Computed values

NbW3Mo8 (space group Cmmm), (010) surface, 4.7 Å film; vdW-DF; workfunction: 3.64 eV